Crystal & Space group & Case & Theory & Remark & Result \\
\hline
Fe-Co compound FeCo$_{4}$ & R$\bar{3}$m, #166 & (0001) facet, slab thickness = 4.0 Å & MEAM (force field) & - & surface energy 2.12 J/m² \\
Pd-Al compound Pd$_{5}$Al$_{6}$ & C2/m, #12 & (010) facet, slab thickness = 12.6 Å & HSE06 hybrid DFT & - & density of states within about 0.2 eV of the Fermi level 0.274 states/eV per atom \\
calcium tantalum nitride CaTaN$_{2}$ & R$\bar{3}$m, #166 & - & HISS+SOC & - & calculated band gap 0.00 eV \\
Hf3ZrIn3 & P63/m & (0001) surface, 12.5 Å film & optB88-vdW & doubtful: it includes the strain energy of another functional's geometry & surface energy 1.35 J/m² \\